LuTmIn2 in Fm-3m; LDA (VWN); electronic density of states near the Fermi level (within about 0.2 eV) 3.104 states/eV per atom; average v_F 1.187 10⁵ m/s; electron spin polarization in an energy window around E_F -79.91 %; max. atomic spin moment m_s 1.193 μB
Re3Co3Pt2 in Amm2; PET-OMat-S (machine-learned potential) (remark: without LO-TO splitting); highest optical phonon frequency at Γ 221 cm⁻¹